TaOBrCl2 (C2/m, monoclinic)
functional: r2SCAN+rVV10 shifted to the HSE06 gap
refractive index at 589 nm (at 41° from a): 2.14
refractive index at 589 nm (along b): 2.17
refractive index at 589 nm (at 15° from c): 2.31

BaCoTeO5 (C2/c, monoclinic)
functional: r2SCAN+U shifted to the HSE06 gap
refractive index at 589 nm (at 21° from c): 1.93
refractive index at 589 nm (at 43° from a): 1.98
refractive index at 589 nm (along b): 2.00

Ba2CaPd3O6 (Fmmm)
functional: r2SCAN shifted to the HSE06 gap
refractive index at 589 nm (along a): 2.36
refractive index at 589 nm (along b): 2.28
refractive index at 589 nm (along c): 2.33

C12H13F3N2O5 (P1, triclinic)
functional: r2SCAN+rVV10 shifted to the HSE06 gap
refractive index at 589 nm (at 45° from a): 1.55
refractive index at 589 nm (at 31° from b): 1.91
refractive index at 589 nm (nearly perpendicular to the ab plane): 2.08

lead chloroiodide (PbICl) (Pnma, orthorhombic)
functional: r2SCAN shifted to the HSE06 gap + spin-orbit coupling
refractive index at 589 nm (along a): 2.95
refractive index at 589 nm (along b): 3.05
refractive index at 589 nm (along c): 2.89

RbBaVS4 (P2_1/m, monoclinic)
functional: r2SCAN+rVV10 shifted to the HSE06 gap
refractive index at 589 nm (at 33° from c): 2.40
refractive index at 589 nm (at 14° from a): 2.57
refractive index at 589 nm (along b): 2.58

Al(OH)2Cl·2H2O (C2/c, monoclinic)
functional: r2SCAN+rVV10 shifted to the HSE06 gap
refractive index at 589 nm (along b): 1.51
refractive index at 589 nm (at 7° from c): 1.52
refractive index at 589 nm (nearly perpendicular to the bc plane): 1.55

Ba2BiTaS6 (C2/m)
functional: r2SCAN shifted to the HSE06 gap + spin-orbit coupling
refractive index at 589 nm (nearly perpendicular to the bc plane): 3.74
refractive index at 589 nm (along b): 3.78
refractive index at 589 nm (at 5° from c): 4.01

Sr3AsN (Pnma, orthorhombic)
functional: r2SCAN+rVV10 shifted to the HSE06 gap
refractive index at 589 nm (along a): 2.93
refractive index at 589 nm (along b): 2.92
refractive index at 589 nm (along c): 2.87

Fe2InO4 (Cm)
functional: r2SCAN+U shifted to the HSE06 gap
refractive index at 589 nm (along b): 1.72
refractive index at 589 nm (along c): 2.12
refractive index at 589 nm (perpendicular to the bc plane): 2.32

Sr2CmNbO6 (P2_1/c, monoclinic)
functional: r2SCAN shifted to the HSE06 gap
refractive index at 589 nm (nearly perpendicular to the ab plane): 2.10
refractive index at 589 nm (at 4° from a): 2.11
refractive index at 589 nm (along b): 2.11

RbK3Ag2Bi2 (Pm, monoclinic)
functional: r2SCAN shifted to the HSE06 gap + spin-orbit coupling
refractive index at 589 nm (at 35° from a): 2.87
refractive index at 589 nm (along b): 3.62
refractive index at 589 nm (at 48° from c): 4.50

Bi3AsS6 (Cmc2_1, orthorhombic)
functional: r2SCAN shifted to the HSE06 gap + spin-orbit coupling
refractive index at 589 nm (along a): 4.29
refractive index at 589 nm (along b): 4.21
refractive index at 589 nm (along c): 4.40

thallium bismuth ditelluride (TlBiTe2) (R-3m, rhombohedral)
functional: r2SCAN+rVV10 shifted to the HSE06 gap
refractive index at 589 nm (across c): 7.90
refractive index at 589 nm (along c): 7.69

Li6NBr3 (P2_1/c, monoclinic)
functional: r2SCAN shifted to the HSE06 gap
refractive index at 589 nm (at 13° from a): 1.89
refractive index at 589 nm (along b): 1.90
refractive index at 589 nm (at 48° from c): 1.90

C36H30I2P2Pd (P-1, triclinic)
functional: r2SCAN+rVV10 shifted to the HSE06 gap
refractive index at 589 nm (at 47° from c): 1.94
refractive index at 589 nm (at 46° from a): 1.97
refractive index at 589 nm (at 17° from b): 1.98

PbS3 (P2_1/m, monoclinic)
functional: r2SCAN shifted to the HSE06 gap + spin-orbit coupling
refractive index at 589 nm (along b): 3.54
refractive index at 589 nm (at 4° from c): 3.43
refractive index at 589 nm (nearly perpendicular to the bc plane): 3.65

Cs2OsH7 (C2/c, monoclinic)
functional: r2SCAN shifted to the HSE06 gap
refractive index at 589 nm (at 12° from b): 1.81
refractive index at 589 nm (at 33° from a): 1.83
refractive index at 589 nm (at 7° from c): 1.98

C10H20N4O3 (P-1, triclinic)
functional: r2SCAN+rVV10 shifted to the HSE06 gap
refractive index at 589 nm (at 16° from c): 1.57
refractive index at 589 nm (at 36° from a): 1.65
refractive index at 589 nm (at 34° from b): 1.68

gallium sesquitelluride (Ga2Te3) (P2_1/c, monoclinic)
functional: r2SCAN+rVV10 shifted to the HSE06 gap
refractive index at 589 nm (nearly perpendicular to the ab plane): 3.23
refractive index at 589 nm (along b): 3.52
refractive index at 589 nm (at 7° from a): 3.74

Na2ZrMo3O12 (C2/c)
functional: r2SCAN shifted to the HSE06 gap
refractive index at 589 nm (along b): 2.14
refractive index at 589 nm (at 38° from a): 2.20
refractive index at 589 nm (at 24° from c): 2.23

C10H15N3OS (P-1)
functional: r2SCAN+rVV10 shifted to the HSE06 gap
refractive index at 589 nm (at 55° from a): 1.56
refractive index at 589 nm (at 39° from b): 1.84
refractive index at 589 nm (at 35° from a): 1.90

C13H9N5O5Zn (C2/c)
functional: r2SCAN+rVV10 shifted to the HSE06 gap
refractive index at 589 nm (at 27° from c): 1.57
refractive index at 589 nm (along b): 1.99
refractive index at 589 nm (at 23° from a): 2.07

magnesium hafnate (MgHfO3) (Pnma, orthorhombic)
functional: r2SCAN shifted to the HSE06 gap
refractive index at 589 nm (along a): 1.99
refractive index at 589 nm (along b): 1.96
refractive index at 589 nm (along c): 1.99

C14H12ClN3OS (P-1, triclinic)
functional: r2SCAN+rVV10 shifted to the HSE06 gap
refractive index at 589 nm (at 33° from a): 1.57
refractive index at 589 nm (at 54° from c): 2.03
refractive index at 589 nm (at 37° from c): 2.21

Sr2BiAlS5 (Cmc2_1, orthorhombic)
functional: r2SCAN shifted to the HSE06 gap
refractive index at 589 nm (along a): 2.69
refractive index at 589 nm (along b): 2.62
refractive index at 589 nm (along c): 2.62

Rb2RhF5 (P4/mmm, tetragonal)
functional: r2SCAN shifted to the HSE06 gap
refractive index at 589 nm (across c): 1.53
refractive index at 589 nm (along c): 1.48

C10H10N12NiO2 (P21/c)
functional: r2SCAN+rVV10 shifted to the HSE06 gap
refractive index at 589 nm (at 49° from c): 1.54
refractive index at 589 nm (along b): 1.91
refractive index at 589 nm (at 31° from a): 2.06

RbAl(SeO4)2 (P-3m1, trigonal)
functional: r2SCAN shifted to the HSE06 gap
refractive index at 589 nm (across c): 1.62
refractive index at 589 nm (along c): 1.61

Hf2ON2 (P1, triclinic)
functional: r2SCAN shifted to the HSE06 gap
refractive index at 589 nm (at 28° from c): 2.56
refractive index at 589 nm (at 47° from a): 2.57
refractive index at 589 nm (at 22° from b): 2.59

orthorhombic Cu8SiS6
functional: r2SCAN shifted to the HSE06 gap
refractive index at 589 nm (along a): 3.27
refractive index at 589 nm (along b): 3.21
refractive index at 589 nm (along c): 3.25

PtSe2 (R-3m)
functional: r2SCAN+rVV10 shifted to the HSE06 gap
refractive index at 589 nm (across c): 5.76
refractive index at 589 nm (along c): 3.78